Simulation summary

compound, system, functional, As-Ge distance at the transition state (a bond that the reaction forms) [Å], H-Ge distance at the transition state (a bond that the reaction forms) [Å], As-H distance at the transition state (a bond that the reaction breaks) [Å], lower bound on the transition state's imaginary frequency [cm-1]
otherwise chlorine-terminated Ge(001) 2x1 surface, "reaction AsH2C(CH3)3(g) → AsHC(CH3)3* + H* (dissociative adsorption) at the two atoms of one dimer (bare Ge and bare Ge), A = 2.56 nm² per surface cell", r²SCAN+rVV10, 2.47, 1.91, 1.74, 667